Calculated properties

HfTiO4 (hafnium titanate) (P-1), H_{i}
functional: derived from HSE06, and from the study of a defect (r²SCAN, against HSE06's band edges)
E_form(H⁺) at the H donor level: 1.80 eV

calcite calcium carbonate, H_{i}
functional: derived from HSE06, and from the study of a defect (r²SCAN, against HSE06's band edges)
E_form(H⁺) at the H donor level: 1.92 eV

orthorhombic calcium titanium trioxide (Pnma), H_{i}
functional: derived from HSE06, and from a hydrogen-like model (on r²SCAN's band mass), and from the study of a defect (r²SCAN, against HSE06's band edges)
E_form(H⁺) at the H donor level: 2.17 eV

AuLaO2 (R-3m), H_{i}
functional: derived from HSE06, and from the study of a defect (r²SCAN, against HSE06's band edges)
E_form(H⁺) at the H donor level: 1.86 eV

In2O6W (P212121), H_{i}
functional: derived from HSE06, and from the study of a defect (r²SCAN, against HSE06's band edges, with one trapped carrier's self-interaction removed), and from the study of a defect (r²SCAN, against HSE06's band edges)
E_form(H⁺) at the H donor level: 0.76 eV

AlO4RbTi (Pna21), H_{i}
functional: derived from HSE06, and from the study of a defect (r²SCAN, against HSE06's band edges)
E_form(H⁺) at the H donor level: 2.16 eV

Ga2Si2O7 (C2/c), interstitial H
functional: derived from HSE06, and from the study of a defect (r²SCAN, against HSE06's band edges)
E_form(H⁺) at the H donor level: 2.37 eV

CaIn2O4 (calcium indium oxide) (Fd-3m), H_{i}
functional: derived from HSE06, and from a hydrogen-like model (on r²SCAN's band mass), and from the study of a defect (r²SCAN, against HSE06's band edges)
E_form(H⁺) at the H donor level: 2.08 eV

BaTa2O6 (P-31m), interstitial H
functional: derived from HSE06, and from the study of a defect (r²SCAN, against HSE06's band edges)
E_form(H⁺) at the H donor level: 1.76 eV

K3O4Ta (Pnma), H_{i}
functional: derived from HSE06, and from the study of a defect (r²SCAN, against HSE06's band edges)
E_form(H⁺) at the H donor level: 1.90 eV

LaVO4 (lanthanum orthovanadate) (I41/a), H_{i}
functional: derived from HSE06, and from the study of a defect (r²SCAN, against HSE06's band edges)
E_form(H⁺) at the H donor level: 1.38 eV

RbGa3O5 (Pna21), interstitial H
functional: derived from HSE06, and from the study of a defect (r²SCAN, against HSE06's band edges)
E_form(H⁺) at the H donor level: 1.38 eV

NaGa5O8 (P4332), interstitial H
functional: derived from HSE06, and from the study of a defect (r²SCAN, against HSE06's band edges)
E_form(H⁺) at the H donor level: 2.31 eV

Ca3Al3TaSi2O14 (calcium tantalum aluminum silicate) (P321), H_{i}
functional: derived from HSE06, and from the study of a defect (r²SCAN, against HSE06's band edges)
E_form(H⁺) at the H donor level: 1.89 eV

orthorhombic sodium metatantalate (Pnma), H_{i}
functional: derived from HSE06, and from a hydrogen-like model (on r²SCAN's band mass), and from the study of a defect (r²SCAN, against HSE06's band edges)
E_form(H⁺) at the H donor level: 2.12 eV

GaLiO13Sn2Ta2Zr (C2221), H_{i}
functional: derived from HSE06, and from the study of a defect (r²SCAN, against HSE06's band edges)
E_form(H⁺) at the H donor level: 1.84 eV

O8SiZr3 (I-42m), H_{i}
functional: derived from HSE06, and from the study of a defect (r²SCAN, against HSE06's band edges)
E_form(H⁺) at the H donor level: 2.49 eV

Ca2Ta2O7 (calcium pyrotantalate) (P21), H_{i}
functional: derived from HSE06, and from the study of a defect (r²SCAN, against HSE06's band edges)
E_form(H⁺) at the H donor level: 1.68 eV

AlGa3O6 (Cm), H_{i}
functional: derived from HSE06, and from the study of a defect (r²SCAN, against HSE06's band edges)
E_form(H⁺) at the H donor level: 2.17 eV

Ga2Ge2O7 (P-1), H_{i}
functional: derived from HSE06, and from a hydrogen-like model (on r²SCAN's band mass), and from the study of a defect (r²SCAN, against HSE06's band edges)
E_form(H⁺) at the H donor level: 2.09 eV

Ga3Ge2O14Sr3Ta (P321), H_{i}
functional: derived from HSE06, and from the study of a defect (r²SCAN, against HSE06's band edges)
E_form(H⁺) at the H donor level: 1.85 eV

Ca3Ga3Ge2O14Ta (P321), H_{i}
functional: derived from HSE06, and from the study of a defect (r²SCAN, against HSE06's band edges)
E_form(H⁺) at the H donor level: 1.56 eV

BeSi3O7 (Aem2), interstitial H
functional: derived from HSE06, and from the study of a defect (r²SCAN, against HSE06's band edges)
E_form(H⁺) at the H donor level: 2.61 eV

MgO2Zn (Pna21), H_{i}
functional: derived from HSE06, and from the study of a defect (r²SCAN, against HSE06's band edges)
E_form(H⁺) at the H donor level: 2.50 eV